unsupported (101) nanosheet comprising 8 cationic layers of orthorhombic Pca21-HfO2, top and bottom surfaces each with 3 adsorbed H2O per 36 Å² cell, polar direction c by one-shot HSE06 on r²SCAN+rVV10 orbitals and geometries (remark: not checked against measurements; includes the effect of the field from its faces' net charge; it may have no barrier to the lower form; only metastable) → surface excess energy per unit area relative to the parent crystal and gaseous H2O at 0 K, averaged over both sides 0.115 J m⁻², energy with respect to the bulk monoclinic (P21/c) phase and isolated H2O at 0 K 104.4 meV per cation
metathesis reaction ReCl5 + SiH(CH3)3 → ReHCl4 + SiCl(CH3)3 in the gas phase by PBE0-D3(BJ)//ωB97X-D3(BJ) (remark: not checked against measurements; strong spin-orbit coupling is left out) → activation enthalpy at 298 K relative to the separated reactants on the triplet surface 7.7 kJ mol⁻¹
TaN (No. 187), vacancy-assisted Y migration, Ta-site substitutional–vacancy pair, vacancy also on the Ta site by optB86b-vdW on r²SCAN geometries (remark: not checked against measurements; activation energies built on it missed their lab check) → E_m in the (001) plane 3.79 eV, upper-bound activation energy for migration in three dimensions 3.99 eV, highest transition-state energy among the impurity hops, referenced to the ground-state impurity–vacancy complex 1.75 eV
GaInZnO4 (No. 160), Ag at the Ga position, direction-averaged, ordered cell, neutral charge state, n_def = 1×10^20 cm^-3 by HSE06 (partly with r²SCAN force constants) + T-matrix and Boltzmann transport (remark: the same calculation in r2SCAN missed its lab check; the real, disordered material conducts heat much less well) → κ_L (300 K, boundary MFP 20 nm) 4.97 W/m-K, κ_L (300 K, boundary MFP 100 nm) 8.27 W/m-K, κ_L (300 K, boundary MFP 1000 nm) 13.7 W/m-K